Simulation summary

With r2SCAN, we obtain for Zn2AuGaTe4 (I-42m) an E_f of -0.41 eV per atom.
With Boltzmann equation in PET-MAD, on a structure that the potential relaxed and DFT didn't, with Al's mass set to 69.7, we obtain for ZnAlON (R3m, rhombohedral) (temperature: 300, grain: 20, mass of: Al, mass: 69.7) an average lattice thermal conductivity at 300 K from the Boltzmann transport equation (machine-learned potential, mass of one element changed) of 66.79 W/m·K, a maximum directional κ_lat at T = 300 K from the phonon BTE with an ML potential and an artificial mass for one element of 69.53 W/m·K, a smallest principal value of the MLIP-based BTE lattice thermal conductivity tensor at 300 K with the mass of one element artificially altered of 61.33 W/m·K, a lattice thermal conductivity anisotropy ratio κ_max/κ_min at 300 K (BTE, machine-learned potential, one element's mass changed) of 1.13, an average isotopically pure lattice thermal conductivity at 300 K (BTE, machine-learning potential, atomic mass of one element changed) of 71.72 W/m·K and an average fractional linewidth Γ/ω at T = 300 K from the ML-potential phonon BTE with a fictitious mass for one atomic species of 0.70 %.
Calculations on HfTa10Nb3C7 (P3, trigonal) with r2SCAN yield a density of 13.26 g/cm3, a ΔE vs. competing phases of 13 meV per atom, an energy of cohesion of 8.22 eV per atom and a D(E_F) of 0.16 per eV per atom.
Calculations on Ge4Se (Immm, orthorhombic) (temperature: 300) with r2SCAN yield a proportion of heat-carrying phonon scattering due to four-phonon interactions in an r2SCAN BTE calculation at 300 K of 14.2 % and a phonon MFP at 50% of cumulative κ_L at 300 K from the Boltzmann transport equation with r2SCAN of 70.3 nm.
Calculations on CaAs2O6 (C2/c, monoclinic) with Boltzmann equation in r²SCAN yield a ratio of coherence conductivity κ_c to total lattice thermal conductivity κ_L at 300 K (BTE with the r2SCAN functional) of 17.41 %, a κ_L anisotropy (max/min) at 300 K from the r²SCAN phonon BTE of 2.27, a r2SCAN phonon thermal conductivity κ_ph in the direction of poorest heat conduction at 300 K of 1.60 W/m·K, an average frequency-normalised phonon linewidth at 300 K (Boltzmann transport, r2SCAN) of 3.31 % and a BTE-calculated mean phonon thermal conductivity κ_ph at 300 K using the r²SCAN functional of 2.28 W/m·K.
With r²SCAN+rVV10, we obtain for HfZr2TiO8(001) (P21, monoclinic) a surface formation energy of 1.62 J/m2.
With HSE06+D3, we obtain for Te3SeO8 (P-1) a magnetic moment of 0.00 μB per atom.
With DD-RSH-CAM, we obtain for B4O3N2 (P21/m, monoclinic) a theoretical energy by which the lowest direct gap exceeds the band gap with the DD-RSH-CAM functional of 0.07 eV.
Calculations on Sc12C5S7 (C2/m, monoclinic) with r2SCAN yield a density of 3.65 g/cm3, a ΔE vs. competing phases of -6 meV per atom, an energy of cohesion of 6.13 eV per atom and a D(E_F) of 0.17 per eV per atom.
Calculations on Li2ZnGeO2NF (P2221) (temperature: 300) with Boltzmann equation in PET-MAD, on a structure that the potential relaxed and DFT didn't yield a mean LTC at 300 K (phonon Boltzmann equation, machine-learned force field) of 18.52 W/m·K, a κ_ph at 300 K along the most thermally conductive direction, from the BTE using a machine learning potential (MLP) of 24.72 W/m·K, a lattice thermal conductivity along the least conductive direction at 300 K (BTE, machine-learned potential) of 7.28 W/m·K, a ratio of maximum to minimum directional lattice thermal conductivity at 300 K from the Boltzmann transport equation with a machine learning interatomic potential of 3.40, a mean lattice contribution to the thermal conductivity at 300 K with all elements monoisotopic (Boltzmann equation, machine-learnt potential) of 19.46 W/m·K and a mean relative phonon linewidth at 300 K (BTE, machine-learning potential) of 0.99 %.
With r2SCAN, we obtain for LiTi2O3 (P4/mmm, tetragonal) a mean atomic volume of 10.8 A^3/atom.
With r2SCAN, we obtain for PdSi2 (Fm-3m, cubic) a mean atomic volume of 16.0 A^3/atom.
Calculations on Cs5SiBiAs2(10-1) (P21/m, monoclinic) with r2SCAN (remark: perhaps lowered by a distortion) yield a surface formation energy of 0.14 J/m2.
Calculations on V3MoN4 (P-6m2) with r2SCAN yield a logarithmic average phonon frequency ω_log in r2SCAN of 45.5 meV and a r2SCAN product λ⟨ω²⟩ of EPC constant and mean square phonon frequency of 354 meV².
Calculations on chalcopyrite AgAlTe2 (temperature: 300) with PBEsol yield a PBEsol phonon thermal conductivity in the c direction at 300 K from the Boltzmann transport equation of 2.01 W/m·K.
Calculations on TaNbMoSi6 (C222, orthorhombic) with Meep, on r²SCAN yield a WGP transmission T (λ = 365 nm) of 58 %.